Within DFT (r2SCAN), the (110) surface plane of tetragonal Ga$_{7}$CuSr$_{2}$ [P$\bar{4}$m2] is found to have a surface energy σ of 0.90 J m-2. Within DFT (r2SCAN), the (021) surface plane of orthorhombic TlICl$_{4}$ [Fddd] is found to have a surface energy σ of 0.06 J m-2. The (311) surface plane of cubic Mo$_{4}$GaSe$_{4}$S$_{4}$ [F$\bar{4}$3m] was studied in DFT (r2SCAN), where its surface energy σ equals 0.64 J m-2. The (112) surface plane of tetragonal Al$_{2}$CS [I$\bar{4}$2d] was studied in DFT (r2SCAN), where its surface energy σ equals 1.57 J m-2. Within DFT (r2SCAN), the (111) surface plane of cubic Bi$_{4}$Au$_{3}$Lu$_{3}$ [I$\bar{4}$3d] (remark: may be polar) is found to have a surface energy σ of 0.81 J m-2. Within DFT (r2SCAN), the (01$\bar{1}$8) surface plane of rhombohedral GaNi$_{3}$Sc$_{4}$ [R$\bar{3}$m] (spin-paired calculation) is found to have a surface energy σ of 1.41 J m-2. Within DFT (r2SCAN), the (301) surface plane of tetragonal Nb$_{2}$TaB$_{2}$ [P4/mbm] is found to have a surface energy σ of 3.36 J m-2. Within DFT (r2SCAN), the (102) surface plane of tetragonal GaCu$_{2}$BSe$_{4}$ [I$\bar{4}$] is found to have a surface energy σ of 0.42 J m-2. Within DFT (r2SCAN), the (101) surface plane of monoclinic NaSb [P2$_{1}$/c] is found to have a surface energy σ of 0.23 J m-2. Within DFT (r2SCAN), the (100) surface plane of orthorhombic FeMn$_{3}$Ge$_{2}$ [Amm2] is found to have a surface energy σ of 1.15 J m-2. The (01$\bar{1}$2) surface plane of rhombohedral InScO$_{3}$ [R$\bar{3}$] was studied in DFT (r2SCAN), where its surface energy σ equals 1.33 J m-2. The (10-11) surface of NaSrAs [P-62m] was studied in DFT (r2SCAN) (remark: may be polar), where its surface energy σ equals 0.68 J m-2. The (151) surface plane of orthorhombic Dy$_{5}$Sb$_{2}$ [Cmcm] was studied in r²SCAN+rVV10, where its surface energy σ equals 1.15 J m-2. The (132) surface plane of orthorhombic Cd$_{2}$MgTe$_{3}$ [Imm2] was studied in DFT (r2SCAN), where its surface energy σ equals 0.31 J m-2. The (221) surface plane of cubic HgCs$_{2}$AsI$_{6}$ [Fm$\bar{3}$m] was studied in r²SCAN+rVV10, where its surface energy σ equals 0.20 J m-2. Within DFT (r2SCAN), the (100) surface plane of monoclinic AlCdCuS$_{3}$ [Cm] (remark: may be polar) is found to have a surface energy σ of 0.61 J m-2. Within DFT (r2SCAN), the (001) surface plane of tetragonal Zr$_{4}$ScN$_{5}$ [I4/m] is found to have a surface energy σ of 1.59 J m-2. The (10$\bar{1}$4) surface plane of rhombohedral ZrMgN$_{2}$ [R$\bar{3}$m] was studied in DFT (r2SCAN), where its surface energy σ equals 1.27 J m-2. The (201) surface plane of tetragonal TlBe$_{2}$Zr$_{2}$ [P4/mbm] was studied in DFT (r2SCAN), where its surface energy σ equals 1.85 J m-2. Within DFT (r2SCAN), the (10$\bar{1}$1) surface plane of rhombohedral CuCo$_{3}$Sc$_{2}$ [R$\bar{3}$m] is found to have a surface energy σ of 2.08 J m-2. The (001) surface plane of triclinic AlGe [P$\bar{1}$] was studied in DFT (r2SCAN), where its surface energy σ equals 0.40 J m-2. The (112) surface plane of tetragonal Ga$_{3}$ZnPr [I$\bar{4}$m2] was studied in DFT (r2SCAN), where its surface energy σ equals 0.76 J m-2. Within r²SCAN+rVV10, the (101) surface plane of monoclinic Au$_{2}$TeSe$_{2}$ [C2/m] is found to have a surface energy σ of 0.40 J m-2. The (001) surface plane of tetragonal ZnNi$_{3}$Ce$_{2}$Si$_{4}$ [P$\bar{4}$m2] was studied in DFT (r2SCAN), where its surface energy σ equals 1.59 J m-2. The (001) surface plane of monoclinic V$_{2}$Ni$_{2}$O$_{7}$ [P2$_{1}$/c] was studied in DFT (r2SCAN), where its surface energy σ equals 0.88 J m-2. The (010) surface of Ga2Se2S [Imm2] was studied in r²SCAN+rVV10, where its surface energy σ equals 0.63 J m-2. Within DFT (r2SCAN), the (103) surface of La2BiO2 [I4/mmm] is found to have a surface energy σ of 0.72 J m-2. The (110) surface plane of tetragonal SnTiO$_{4}$ [I4$_{1}$md] was studied in r²SCAN+rVV10, where its surface energy σ equals 1.36 J m-2. The (121) surface plane of orthorhombic SnMg$_{2}$S$_{4}$ [Pnma] was studied in r²SCAN+rVV10, where its surface energy σ equals 0.66 J m-2. The (116) surface plane of tetragonal ZnFe$_{9}$Ge$_{2}$ [I4/mmm] was studied in DFT (r2SCAN), where its surface energy σ equals 1.79 J m-2. The (10$\bar{1}$) surface plane of monoclinic Cd$_{2}$Ge$_{2}$As$_{3}$P [C2] was studied in DFT (r2SCAN), where its surface energy σ equals 0.73 J m-2. The (110) surface plane of tetragonal ZnZr$_{2}$ [I4/mmm] was studied in r²SCAN+rVV10, where its surface energy σ equals 1.92 J m-2.